{"formula": "slab model of the orthorhombic Pbcn Hf0.5Zr0.5O2 (111) surface (free-standing, 5 cation layers)", "case": "bare slab biaxially strained by +3%, Hf and Zr on alternating cation planes, indices based on a 4.9 × 5.7 × 5.2 Å unit cell", "xc": "r2SCAN+rVV10", "remark": "not checked against measurements", "in-plane stress along the 7.40 Å cell edge in the bulk crystal at the same strain (tensile positive) [GPa]": 9.77, "normal stress in the film plane at 90° to the 7.40 Å cell edge for bulk material under identical strain (compression negative) [GPa]": 7.96, "magnitude of the in-plane shear component of the bulk stress tensor at the same strain (x along the 7.40 Å cell vector) [GPa]": 1.02}